Calculated properties

- gaseous Cr(CO)4(PH3), name: tetracarbonyl(phosphine)chromium: ωB97X-D3(BJ) length of the shortest bond between central Cr and ligand C 1.834 Å, max. central atom-ligand distance d(Cr-C) 1.901 Å, Cr–P separation 2.315 Å, narrowest C–Cr–C angle 89 °, largest C–Cr–C bond angle 178 °, smallest C–Cr–P bond angle 90 °